dimer-reconstructed Si(100)-(2×1) surface, each dimer atom capped by one H, after uptake of 0.8 HF nm⁻², 1.18 nm² supercell / r2SCAN+rVV10 (remark: a rebuilt layer, which a real surface needn't reach; this method missed its lab check on level shifts) / shift of the vacuum level from the unmodified surface (against the potential deep in the slab): 0.16 eV